Q: What does DFT (r2SCAN) give for a neutral O-site vacancy (V_O) (next to 2 Ti) in Ba3Ti2SnO9 (space group P-3m1, No. 164) (30-atom supercell) (remark: doubtful: the moment doesn't fit the electron count, so bands are partly filled on this k-mesh)?
A: The total magnetic moment per cell is 1.128 Bohr magnetons and the maximum local spin moment is 0.255 Bohr magnetons.